Calculated properties

Within WC, triclinic CdSnGe2P3As (P1) (remark: doubtful: it includes the strain energy of another functional's geometry) is found to have a formation energy from the elements of 0.02 eV/atom.